Calculated properties

r2SCAN+D3(BJ)-ATM predicts that Se_{O} (site 2 of 2) in 6H-BaRuO3 (1 in 18) has a ΔE_sub of 4.31 eV.
DFT (PBEsol) gives Pb_{V} in alpha-V2O5 (1 in 8) a ΔE_sub of 7.87 eV.
DFT (r2SCAN) gives Fe_{Co} (next to 2 Cu and 6 Sn) in intermetallic Co2AuCu3Sn6 in P312, trigonal (1 in 6) (remark: doubtful: it includes the strain energy of another functional's geometry) a ΔE_sub of 0.47 eV.
DFT (r2SCAN) predicts that Cu substituting for Ir in Mg4IrZn in I4/mcm (1 in 8) has a ΔE_sub of 1.34 eV.
PET-OMat-S (machine-learned potential) predicts that As_{Te} (next to 1 In and 2 Sc) in ScInTe3 (scandium indium telluride) in Cc, monoclinic (1 in 18) (remark: doubtful: it includes the strain energy of another functional's geometry) has a ΔE_sub of 1.28 eV.
DFT (LDA) predicts that Au substituting for Pt in PtPdSn4 in P4/mmm (1 in 4) (remark: doubtful: it includes the strain energy of another functional's geometry) has a ΔE_sub of 1.04 eV.
hybrid DFT (HSE06) gives Ge_{Ga} in intermetallic Ti2MoGa2 in P4/mbm, tetragonal (1 in 12) a ΔE_sub of -0.90 eV.
SevenNet-0 (machine-learned potential) gives O_{N} in Ca2IrInN (calcium iridium indium nitride) in P4/mmm, tetragonal (1 in 6) a ΔE_sub of -1.56 eV.